Simulation summary

compound & space group & case & method & result \\
\hline
FeV₂S₆ & No. 12 & - & PBEsol+DMFT & largest screened d-shell local moment in the paramagnetic phase 0.274 Bohr magnetons; largest instantaneous d-shell magnetic moment 1.766 Bohr magnetons; quasi-particle mass in units of the bare band mass 1.227 \\
Hf3NbZn8 & P3m1 & - & PBEsol+DMFT & largest screened d-shell local moment in the paramagnetic phase 0.418 Bohr magnetons; largest instantaneous d-shell magnetic moment 1.836 Bohr magnetons; quasi-particle mass in units of the bare band mass 1.068 \\
CoNiInSb & Pmma & -3% biaxial strain in the (100) plane & PBEsol+DMFT & largest screened d-shell local moment in the paramagnetic phase 0.345 Bohr magnetons; largest instantaneous d-shell magnetic moment 1.397 Bohr magnetons; quasi-particle mass in units of the bare band mass 1.519 \\
L12 Fe₃Ga & No. 221 & uniaxial strain ε = -1.5% along [111] & PBEsol+DMFT & largest screened d-shell local moment in the paramagnetic phase 1.607 Bohr magnetons; largest instantaneous d-shell magnetic moment 2.236 Bohr magnetons; quasi-particle mass in units of the bare band mass 4.160 \\
BaMn₄InO₇ & No. 216 & - & PBEsol+DMFT & largest screened d-shell local moment in the paramagnetic phase 4.528 Bohr magnetons; largest instantaneous d-shell magnetic moment 4.586 Bohr magnetons \\
Na₂ScRuO₆ & No. 123 & P4/mmm chemical order, 67% hetero-pairs & PBEsol+DMFT & largest screened d-shell local moment in the paramagnetic phase 0.501 Bohr magnetons; largest instantaneous d-shell magnetic moment 1.737 Bohr magnetons; quasi-particle mass in units of the bare band mass 1.277 \\
Ta₂W₃Ru₄ & No. 164 & - & PBEsol+DMFT & largest screened d-shell local moment in the paramagnetic phase 0.179 Bohr magnetons; largest instantaneous d-shell magnetic moment 1.518 Bohr magnetons; quasi-particle mass in units of the bare band mass 1.113 \\
Mo2GaC MAX phase & P63/mmc & +4.5% shear strain between [1-100] and [11-20] & PBEsol+DMFT & largest screened d-shell local moment in the paramagnetic phase 0.087 Bohr magnetons; largest instantaneous d-shell magnetic moment 1.746 Bohr magnetons; quasi-particle mass in units of the bare band mass 1.097 \\
beta-CoGa & - & 15 GPa & PBEsol+DMFT & largest screened d-shell local moment in the paramagnetic phase 0.168 Bohr magnetons; largest instantaneous d-shell magnetic moment 1.339 Bohr magnetons; quasi-particle mass in units of the bare band mass 1.415 \\
ScIrRh₂ & No. 123 & - & PBEsol+DMFT & largest screened d-shell local moment in the paramagnetic phase 0.076 Bohr magnetons; largest instantaneous d-shell magnetic moment 1.239 Bohr magnetons; quasi-particle mass in units of the bare band mass 1.083 \\
RhO₂ (rhodium dioxide) & No. 166 & - & PBEsol+DMFT & largest screened d-shell local moment in the paramagnetic phase 0.251 Bohr magnetons; largest instantaneous d-shell magnetic moment 1.365 Bohr magnetons; quasi-particle mass in units of the bare band mass 1.252 \\
Mn₁₃Co₂ & No. 12 & 7.5 GPa & PBEsol+DMFT & largest screened d-shell local moment in the paramagnetic phase 0.695 Bohr magnetons; largest instantaneous d-shell magnetic moment 2.125 Bohr magnetons; quasi-particle mass in units of the bare band mass 1.703 \\
Ni2In3Bi & Fmm2 & - & PBEsol+DMFT & largest screened d-shell local moment in the paramagnetic phase 0.065 Bohr magnetons; largest instantaneous d-shell magnetic moment 0.969 Bohr magnetons; quasi-particle mass in units of the bare band mass 1.195 \\
MgV₂P₂O₁₀ & No. 12 & uniaxial strain ε = -1% along [010] & PBEsol+DMFT & largest screened d-shell local moment in the paramagnetic phase 1.033 Bohr magnetons; largest instantaneous d-shell magnetic moment 1.588 Bohr magnetons \\
FeZn₂Al₆ & No. 189 & -1% equibiaxial strain in (0001) & PBEsol+DMFT & largest screened d-shell local moment in the paramagnetic phase 0.175 Bohr magnetons; largest instantaneous d-shell magnetic moment 1.605 Bohr magnetons; quasi-particle mass in units of the bare band mass 1.094 \\
Ba₃Nb₂TiO₉ & No. 164 & - & PBEsol+DMFT & largest screened d-shell local moment in the paramagnetic phase 0.188 Bohr magnetons; largest instantaneous d-shell magnetic moment 1.457 Bohr magnetons; quasi-particle mass in units of the bare band mass 1.243 \\
γ′-TiCo₃ & - & -3% equibiaxial strain in (110) & PBEsol+DMFT & largest screened d-shell local moment in the paramagnetic phase 0.314 Bohr magnetons; largest instantaneous d-shell magnetic moment 1.617 Bohr magnetons; quasi-particle mass in units of the bare band mass 1.563 \\
TiV3Pb2Ge2 & P3m1 & - & PBEsol+DMFT & largest screened d-shell local moment in the paramagnetic phase 0.804 Bohr magnetons; largest instantaneous d-shell magnetic moment 2.158 Bohr magnetons; quasi-particle mass in units of the bare band mass 1.641 \\
MgLaNi2Ga2 & P-3m1 & +2.4% biaxial strain in the (0001) plane & PBEsol+DMFT & largest screened d-shell local moment in the paramagnetic phase 0.058 Bohr magnetons; largest instantaneous d-shell magnetic moment 0.975 Bohr magnetons; quasi-particle mass in units of the bare band mass 1.164 \\
Sc₃Mn₂IrSnGe₂ & No. 38 & uniaxial strain ε = +4.5% along [010] & PBEsol+DMFT & largest screened d-shell local moment in the paramagnetic phase 3.056 Bohr magnetons; largest instantaneous d-shell magnetic moment 3.313 Bohr magnetons \\
thortveitite-type zinc pyrovanadate & - & -4.5% equibiaxial strain in (001) & PBEsol+DMFT & largest screened d-shell local moment in the paramagnetic phase 0.000 Bohr magnetons; largest instantaneous d-shell magnetic moment 1.466 Bohr magnetons \\
IrCo₂AgAl₄ & No. 166 & - & PBEsol+DMFT & largest screened d-shell local moment in the paramagnetic phase 0.364 Bohr magnetons; largest instantaneous d-shell magnetic moment 1.363 Bohr magnetons; quasi-particle mass in units of the bare band mass 1.510 \\
Rh₂ZnPtBi₈ & No. 139 & - & PBEsol+DMFT & largest screened d-shell local moment in the paramagnetic phase 0.038 Bohr magnetons; largest instantaneous d-shell magnetic moment 1.124 Bohr magnetons; quasi-particle mass in units of the bare band mass 1.030 \\
MnFe₄Co₃ & No. 25 & - & PBEsol+DMFT & largest screened d-shell local moment in the paramagnetic phase 1.373 Bohr magnetons; largest instantaneous d-shell magnetic moment 2.180 Bohr magnetons; quasi-particle mass in units of the bare band mass 2.100 \\